Ag2AlGaS4 in I-4 was studied in HSE06 hybrid DFT, where its calculated energy band gap equals 2.71 eV.
Within HSE06 hybrid DFT, HgCd4STe4 in R3m (biaxially strained by +1.6% in the (0001) plane) is found to have a calculated energy band gap of 0.75 eV.